DFT results

At the hybrid DFT (HSE06) level, a S atom occupying an O lattice site neighboring a Zr atom occupying a Si lattice site in quartz (silica) in #154 (lowest-energy configuration for each charge state) (remark: depends on the cell's size; not checked against measurements) shows a change in defect formation energy at -1.5% volumetric strain under hydrostatic deformation, charge state +2, Fermi level at the VBM of 42 meV, a change in defect formation energy at +1.5% volumetric strain under hydrostatic deformation, charge state +2, Fermi level at the VBM of -22 meV, an E_form(ε_biax = -2%) − E_form(ε_biax = 0), (001) plane, q = +2, E_F = E_V of 205 meV, an E_form(ε_biax = +2%) − E_form(ε_biax = 0), (001) plane, q = +2, E_F = E_V of -112 meV, a ΔE_form (-1% strain, uniaxial stress ∥ [100], q = +2, E_F at VBM, most stable orientation) of -31 meV and a ΔE_form (+1% strain, uniaxial stress ∥ [100], q = +2, E_F at VBM, most stable orientation) of -136 meV.